DFT results

## Cs2Hg3Te4 (space group No. 60)
r2SCAN+rVV10 results
−ΔE_rxn for O2 uptake: 3.55 eV per molecule
relative mass taken up as O2 in the first step: 3.5 %

## Hg2P2Se6 (space group No. 15)
r2SCAN+rVV10 results
−ΔE_rxn for O2 uptake: 5.71 eV per molecule
relative mass taken up as O2 in the first step: 8.5 %

## CsNa5As2 (space group Immm)
r2SCAN+rVV10 results
remark: the crystal is unstable
−ΔE_rxn for O2 uptake: 7.44 eV per molecule

## Bi4SnTe7 (space group No. 164)
r2SCAN+rVV10 results
−ΔE_rxn for O2 uptake: 5.25 eV per molecule
relative mass taken up as O2 in the first step: 1.7 %

## DyAg2In (space group Fm-3m)
r²SCAN results
−ΔE_rxn for O2 uptake: 11.09 eV per molecule
relative mass taken up as O2 in the first step: 3.2 %

## Cs2Cd3Te4 (space group No. 72)
r2SCAN+rVV10 results
−ΔE_rxn for O2 uptake: 3.63 eV per molecule
relative mass taken up as O2 in the first step: 17.2 %

## CuAu3S2 (space group C2/m)
r²SCAN results
remark: the crystal is unstable
−ΔE_rxn for O2 uptake: 3.67 eV per molecule

## TlSbP2Se6 (space group P-31c)
r2SCAN+rVV10 results
remark: the crystal is unstable
−ΔE_rxn for O2 uptake: 5.90 eV per molecule

## K2Te3 (space group Pmmn)
r2SCAN+rVV10 results
remark: the crystal is unstable
−ΔE_rxn for O2 uptake: 4.13 eV per molecule